{"formula": "NaNb2O4", "sg": "Pnnm, orthorhombic", "xc": "r2SCAN", "E_form [eV/atom]": -2.6}
{"formula": "NaSc3Ga4Zr2N10", "sg": "R3m", "xc": "r2SCAN", "E_form [eV/atom]": -1.4}
{"formula": "YMo15C8", "sg": "P1, triclinic", "xc": "r2SCAN", "E_form [eV/atom]": -0.1}
{"formula": "AgAlSeS", "sg": "Pna2_1, orthorhombic", "xc": "r2SCAN+rVV10", "E_form [eV/atom]": -0.8}
{"formula": "LuBiO4", "sg": "Pbcm", "xc": "HSE06+D3", "E_form [eV/atom]": -2.1}
{"formula": "stannite Ag2CdGeSe4", "xc": "r2SCAN+rVV10", "E_form [eV/atom]": -0.3}
{"formula": "Cs2Hg3C22", "sg": "Cmcm", "xc": "r2SCAN", "E_form [eV/atom]": 0.0}
{"formula": "La3AgSb2Te2", "sg": "I2_12_12_1, orthorhombic", "xc": "r2SCAN+rVV10", "E_form [eV/atom]": -1.4}
{"formula": "Ag2HgSnSe3S", "sg": "Cm, monoclinic", "xc": "r2SCAN+rVV10", "E_form [eV/atom]": -0.3}
{"formula": "KBeN", "sg": "Cmce, orthorhombic", "xc": "r2SCAN", "E_form [eV/atom]": -0.6}
{"formula": "BaCu11Al2", "sg": "Ibam, orthorhombic", "xc": "r2SCAN", "E_form [eV/atom]": -0.1}
{"formula": "anti-bixbyite magnesium arsenide", "observed": "formation enthalpy = -421 kJ/mol, or -0.873 eV/atom (cubic)", "xc": "r2SCAN+rVV10", "E_form [eV/atom]": -0.8}